When Ca₂Pd₆Sb(100) surface [C2/m, #12] (4.7 Å thick) is calculated with GGA-PBEsol, the surface energy is 1.26 J m-2.
We ran HSE on Sb₄SiSe₄S₄ [Imm2, #44] and found that its median ħω of optical transitions is 4.218 eV and its excess enthalpy over a mechanical mixture of F-43m Sb₄SiSe₈ and F-43m Sb₄SiS₈ is 3.485 meV per atom.
When Mg₃BeCd₂Se₆ [P1, #1] is calculated with GGA-PBEsol, the calculated electronic band gap is 1.80 eV.
We ran HSE on the neutral Se vacancy (Vac_Se) (next to 2 V) in CsVSe₃ [C222₁, #20] (40-atom supercell, referenced to the pure elements) (remark: doubtful: it includes the strain energy of another functional's geometry) and found that its defect formation enthalpy ΔH_f is -0.78 eV.
We ran r²SCAN+rVV10 on Se substituting for As (Se_As) in In₅GaAs₂Sb₄ [P1, #1] (1 out of 6) and found that its calculated HOMO-LUMO gap is 0.000 eV.
We ran r²SCAN on LaRuNAs(100) surface [P4/nmm, #129] (8.1 Å thick) and found that its E_vac − E_F is 3.17 eV.
When FeIr₃ [Pm-3m, #221] is calculated with TM, the density of states within about 0.4 eV of the Fermi energy is 1.109 states/eV per atom and the spin polarization near E_F is 25.60 %.
When ordered Hg₀.₅Zn₀.₅Se [I-42d, #122] is calculated with HSE, the calculated maximum gap around the Fermi energy is 1.018 eV and the calculated HOMO-LUMO gap is 1.018 eV.
We ran MACE-MPA-0 (machine-learned potential) on BaSrPd₂P₂ [P-3m1, #164] and found that its mean atomic volume is 23.4 Å^3/atom.
When Rh₇In₃ [C2/m, #12] is calculated with GGA-PBEsol, the incompressibility is 208 GPa.
When LaZn₃Al [I4mm, #107] is calculated with MS0, the density of states within about 0.2 eV of the Fermi energy is 0.411 states/eV per atom.
When BaNiSb [P213] is calculated with GGA-PBEsol, the density of states within about 0.4 eV of the Fermi energy is 0.623 states/eV per atom.